First-principles data

a (010)-oriented orthorhombic LuRuB4 surface (space group Pbam) (5.7 Å film) was studied in PBE, where its density of states within about 0.2 eV of the Fermi level equals 0.382 states/eV per atom.

Within PBEsol, C on the P site in trigonal B6PN5 (space group P31m) (25% C) is found to have a lattice constant a of 4.564 Å, a lattice constant c of 4.373 Å, a mean distance from the doped site to its 4 nearest neighbours of 1.612 Å and a change in volume per atom of -2.926 %.

a (010)-oriented orthorhombic FeB4 surface (5.3 Å film) was studied in PBE (remark: doubtful), where its density of states within about 0.2 eV of the Fermi level equals 0.472 states/eV per atom.

orthorhombic Si3Ge2Sn (space group Imm2) was studied in HSE06, where its calculated smallest direct gap equals 0.844 eV.

Within PBEsol, tetragonal Ge8CoSi23 (space group I-42m) is found to have a lattice constant a of 10.96 Å and a lattice constant c of 10.86 Å.

A neutral O vacancy (site 4 of 4) in GeSi3O8 (space group C2) (24-atom cell) was studied in PBEsol, where its mean outward shift of the defect site's first shell of neighbours equals -0.304 Å and its largest shift of a host atom equals 0.787 Å.

a (100)-oriented orthorhombic NiFe surface (space group Pmmn) (3.8 Å film) was studied in r2SCAN, where its work function equals 3.91 eV.

Within PBEsol, a (100)-oriented tetragonal YPt2Si2 surface (space group P4/nmm) (4.2 Å film) is found to have a density of states within about 0.2 eV of the Fermi level of 0.573 states/eV per atom.